When Fe on Ga's site in wurtzite GaN (space group P63mc) (charge -1, spin 2, about Cs symmetry, nucleus: Ga with 4 N at 1.91 to 1.96 Å, 3.17 Å from the atom with the most spin, mean of 2 alike) is calculated with HSE06 (remark: the isotropic part lacks core polarization), the ⁶⁹Ga isotropic hyperfine coupling is 10.5 MHz and the anisotropic part (A∥ − a_iso)/2 of the ⁶⁹Ga hyperfine interaction is 0.67 MHz. When the W_Ga defect in β-Ga₂O₃ (charge +2, spin 1/2, on the Ga site with 6 O at a mean 2.00 Å, about Cs symmetry, nucleus: Ga with 4 O at 1.82 to 1.89 Å, 3.38 Å from the atom with the most spin, mean of 2 alike) is calculated with r²SCAN on HSE06 geometries (remark: the isotropic part lacks core polarization; in a test radical the isotropic part was over 25% off the all-electron value), the ⁶⁹Ga isotropic hyperfine coupling is 93.2 MHz and the anisotropic part (A∥ − a_iso)/2 of the ⁶⁹Ga hyperfine interaction is 3.66 MHz. We ran PBEsol on HSE06 geometries on Vac_In–Al_Zn in monoclinic indium gallium zinc oxide (InGaZnO₄) (space group P2/m) (Ga and Zn ordered in rows, charge -1, spin 1/2, on the In site with 6 O at a mean 2.19 Å, about Cs symmetry, nucleus: Ga with 5 O at 1.87 to 2.17 Å, 3.7 Å from the atom with the most spin, mean of 2 alike) (remark: the isotropic part lacks core polarization) and found that its ⁶⁹Ga isotropic hyperfine coupling is -8.23 MHz and its anisotropic part (A∥ − a_iso)/2 of the ⁶⁹Ga hyperfine interaction is 0.24 MHz.